Simulation summary

Formula & Symmetry & System & Theory & Result \\
\hline
Ba3 Hf4 O12 Sr1 & I4/mmm & - & r2SCAN & shear modulus 103 GPa; Young's modulus 256 GPa \\
NiCu2Be3 & P-3m1 & (10-10) surface, no spin & r2SCAN & work function 4.6 eV \\
Al2 Be1 Cu1 Hf2 & C2/m & - & r2SCAN & shear modulus 88 GPa; Young's modulus 217 GPa \\
Cs8 I8 O48 Sn7 Te1 & C2 & - & r2SCAN & density 4.71 g/cm³; energy above competing phases 64 meV/atom; cohesive energy 3.57 eV/atom \\
Au1 Ge6 Lu1 Pt5 Ti5 & Pmm2 & - & r2SCAN & bulk modulus 152 GPa \\
Sb2 Ti1 & I4/mcm & (101) face & r2SCAN & surface energy 0.9 J/m2 \\
Mg(BF4)2 & C2/m & - & HSE06 & calculated least direct gap 10.94 eV \\
Hf2 N1 O5 Ta1 & P21/c & - & HSE06 (on a learned potential's structures, which DFT didn't relax again where its forces were small, with any size correction from that potential's own relaxations, and in HSE06's lattice) & migration barrier for interstitial Cu along the easiest path, by HSE06 2.07 eV \\
NiPd5 & Cmmm & (151) surface & r2SCAN & surface energy 1.7 J/m2 \\
Fe2 Ga1 Te1 & P-62m & - & r2SCAN & bulk modulus 45 GPa \\
Mg1 N2 Sr2 & P21/m & - & r²SCAN+rVV10 & bulk modulus 58 GPa \\
alpha-HfNBr & - & scandium-for-hafnium substitution & derived from HSE06 and from a hydrogen-like model (on r²SCAN+rVV10's band mass) & distance of the dopant's acceptor level from the nearer band edge 0.06 eV \\
Mg11 S16 Sc1 Zn4 & I4/mmm & - & r2SCAN & density 3.23 g/cm³; energy above competing phases 92 meV/atom; cohesive energy 3.82 eV/atom; states at Fermi level 0.06 per eV per atom \\
K2Sc6S9 & P-31m & (0001) surface & r2SCAN & surface energy 0.2 J/m2 \\
Rb2HfO2F2 & I4/mmm & - & r2SCAN & formation energy -3.2 eV/atom \\
As4 Br1 C12 F31 N12 & P1 & (012) face & r²SCAN+rVV10 & surface energy 0.1 J/m2 \\
ordered Cd0.2Zn0.8Se & I-4 & - & r²SCAN+rVV10 & bulk modulus 65 GPa \\
NaAlGe2P4 & I-4 & - & r2SCAN & density 3.04 g/cm³; energy above competing phases 170 meV/atom; cohesive energy 3.45 eV/atom \\
Ba2 In1 N1 & Cmcm & (150) face & r²SCAN+rVV10 & work function 2.2 eV \\
Pr1 Rh1 S3 & Pnma & - & r2SCAN & bulk modulus 98 GPa \\
Mg1 Na2 O2 & Immm & - & HSE06 & calculated least direct gap 2.52 eV \\
Au1 C2 V3 & P63/mmc & - & r2SCAN & net magnetic moment 0.0 μB/atom \\
Ba1 Pd5 & P6/mmm & (21-32) face & r2SCAN & work function 3.8 eV \\
Hg1 O14 Ru4 Tl3 & R-3m & - & HSE06 & calculated band gap 0.0 eV \\
N8 O1 Zr8 & R3m & - & r2SCAN & volume 12 Å³/atom \\
Nb8 O12 Rb3 & I4/mmm & - & PBEsol & net magnetic moment 0.0 μB/atom \\
Ag1 Nb2 O6 & P21/c & - & r2SCAN & bulk modulus 111 GPa \\
Al12 C12 Hf1 Zr2 & P-3m1 & - & r2SCAN & formation energy -0.4 eV/atom \\
V2Mo2O11 & P1 & no spin & r²SCAN+rVV10 & density 3.89 g/cm³; cohesive energy 5.76 eV/atom \\
B2 Cs2 Ga2 O7 & C2221 & temperature: 1200 & PET-MAD corrected by r²SCAN, by classical dynamics at 300 K & linear thermal expansion at 300 K in dynamics under a potential corrected by DFT 15.5 10⁻⁶/K \\
Ti2MnRh & Fm-3m & - & r2SCAN & net magnetic moment 0.0 μB/atom \\
Ca4 F10 O1 Sr2 & R-3m & - & r2SCAN & formation energy -4.1 eV/atom \\